Simulation summary

At the RPBE//r²SCAN+rVV10 level, the etch step *HfCl + HCl(g) → *HfCl-Cl + H (on 1 O), where Cl is shared with Hf (HCl splitting its H-Cl bond; once the site has reacted with 1 HCl) on unmodified (-111) face of monoclinic-phase HfO2 (surface unit cell of 1.31 nm²) (remark: not checked against measurements; a higher saddle may lie on the way; a lower path may exist; the saddle covers only a later part of the step) shows an activation barrier from the start of the path of 0.72 eV and a transition-state energy relative to the separated reactants of 0.20 eV.
At the optB88-vdW//rev-vdW-DF2 level, N2H4* + I* → NH2NH* + HI* on Mo(110) predosed to 5.3 I per nm² (1.12 nm² surface supercell) (remark: the same calculation in rev-vdW-DF2 missed its lab check on clean surfaces' barriers; the layer rearranges into a higher form than its reference, and a lower one may exist; the barrier may be too high, as the path starts above the reactants' lowest state) shows an activation energy relative to the separately adsorbed reactants of 1.68 eV.
At the PBEsol (partly with r²SCAN force constants) + T-matrix and Boltzmann transport level, Mn on In's site in ZnInGaO4 (space group R3m) (ordered model, charge +1, 3 unpaired electrons, no free-carrier scattering, averaged over directions) (remark: the same calculation in r2SCAN missed its lab check on dopants that give free carriers; the defect's scattering is probably a little low; leaves out scattering by the defect's spin or reorientation; the change in the bonds probably reaches beyond the atoms calculated; the real, disordered material conducts heat much less well) shows a defect concentration nd that lowers κL by 10% at 300 K of 9.3e+19 cm^-3.
According to r²SCAN+rVV10 with HSE06 band edges, I_Sb in tetragonal Al2SbAs (space group P-4m2, #115) (alloy with ordered site occupancies) (remark: a charge may not be stable; such peaks were too low in GaN) has an emission peak energy for radiative hole capture in charge state +1 of 0.66 eV.
According to DLPNO-CCSD(T)/CBS//B3LYP-D4 plus ωB97M-V/SMD solvation, Si–N bond scission by aqueous HF/HCl in the SiN_x model cluster Si(OH)2F-NHSiH3 (associative reaction path, 1 M etchant as a preformed complex, 3 added explicit waters) (remark: this method missed its lab check) has a Gibbs energy change ΔG for forming the prereaction complex from the separated reactants at 25 °C of 19.4 kJ mol⁻¹, a Gibbs free energy of the first transition state (Si-F bond formation) relative to the separated reactants at 25 °C of 32.2 kJ mol⁻¹, a ΔGIM relative to the sum of the isolated reactants (adduct intermediate, T = 25 °C) of -27.3 kJ mol⁻¹, a Gibbs free energy change ΔG on going from the separated reactants to the second TS (Si–N scission) at 25 °C of -18.1 kJ mol⁻¹ and a G_rel of the product complex (25 °C, reference: infinitely separated reactants) of -74.9 kJ mol⁻¹.
According to DFT (PBEsol), a cluster of 5 gold atoms on the tungsten (110) surface with half a monolayer of oxygen ordered (2×1) in threefold hollow sites (lowest-energy isomer identified, without surface reaction) (remark: the same calculation in r2SCAN+rVV10 missed its lab check; a larger cell may hold a lower, longer shape) has a per-atom dissociation energy of the supported cluster into isolated adatoms of -0.04 eV, a reaction energy for cluster(N) → cluster(N−1) + isolated adatom, all adsorbed of -0.27 eV, an E/atom above the bulk metal of 0.38 eV, an average binding energy per atom of the supported cluster, free-atom reference (positive = bound) of 3.35 eV and a fragmentation energy into adsorbed clusters of 3 and 2 atoms of -0.90 eV.
According to ωB97M-V/C-PCM//B3LYP-D4, the aqueous cleavage of the Si-Si bond of SiF-Si at a corner of a ten-atom cage cut from silicon and capped with H, as on a (111) face (a cluster model of silicon) by HF with H3O⁺ (associative reaction path, 1 M etchant as a preformed complex, 3 added explicit waters) (remark: this method missed its lab check; the change with temperature is unreliable) has a common logarithm of the transition-state theory (TST) rate per bond per second with 1 molar pre-associated etchant at 80 °C of -10.2.
According to r2SCAN meta-GGA, Cl_i diffusion in cubic NbC (space group Fm-3m, #225) (in its stable configuration Cl displaces C and occupies its site, at the highest-energy transition state for 3D diffusion, Cl coordinated by 4 C and 3 Nb) has a shortest chlorine-carbon distance of 1.89 Å, a shortest chlorine-niobium distance of 2.26 Å, a d(Cl–nearest ideal C site) of 1.53 Å and a jump length of Cl of 1.55 Å.